Simulation summary

Mg4Sb2O9 (space group #165) / DFT (r2SCAN) / formation energy -2.4 eV per atom
Ag16PtSn7Se16S8 (space group Pm) / r2SCAN+rVV10 / formation energy -0.2 eV per atom
Co4MnS8 (space group #12) / DFT (r2SCAN) / formation energy -0.5 eV per atom
Ag4ZnSi2S7 (space group #9) / hybrid DFT (HSE06) / formation energy -0.5 eV per atom